Formula, Space group, Method, Remark, ΔH_mix relative to LuAlO3 (R32) and LuGaO3 (R32) [meV atom⁻¹]
Lu2AlGaO6, R3, HSE06, doubtful: it includes the strain energy of another functional's geometry, -2.510